compound & case & theory & remark & Arrhenius activation energy at 250 °C, relative to the adsorbed state [eV] & log₁₀ of the Arrhenius prefactor for the surface reaction starting from the adsorbed state, in s⁻¹, at 250 °C & decadic logarithm of the rate coefficient in s⁻¹ for reaction out of the adsorbed state at 250 °C & log10(k_rev/s⁻¹) at 250 °C & log10 of the forward rate per site in s⁻¹ at 250 °C, ignoring the reverse reaction \\
\hline
amorphous SiO2 with a methylated surface, used as a model of SiOCH, having 2.8 Si-CH3 and 1.4 OH per square nanometer & reaction BuSH → SBu* + H* (by S-H scission, opening one of the surface's Si-O bonds; BuSH = butanethiol), 1.45 nm² cell, gas at 10 Pa & transition-state theory on r²SCAN+rVV10 & this method missed its lab check on sticking probabilities; one patch of a glass that a learned potential made; the slab may have a lower form & 1.39 & 11.6 & -1.7 & 3.3 & -8.1 \\